Within GGA-PBE, a (100)-oriented surface of TiCoNiSi$_{6}$ (space group I4mm) (7.3 Å film) is found to have a work function of 4.66 eV. Te substituting for As in Ga4P2AsSb (space group R3m) (1 in 4) was studied in GGA-PBEsol, where its theoretical E$_{LUMO}$ − E$_{HOMO}$ equals 0.000 eV.